First-principles data

Within GGA-PBEsol, the (010) Ge$_{2}$SSe surface (space group Cm) (5.8 Å film) is found to have a mean distance to the nearest neighbour of 2.403 Å, a distance between the film's outermost nuclei of 3.790 Å and a shortest distance between two atoms of 2.224 Å.